Calculations on adsorbed COOH on Ir(111) with rev-vdW-DF2 yield a minimum adsorbate–surface O–Ir distance of 2.15 Å, a minimum adsorbate–surface C–Ir distance of 1.99 Å, a longest oxygen-carbon bond length in the adsorbate of 1.33 Å and an O-H bond length of the adsorbed species of 0.98 Å.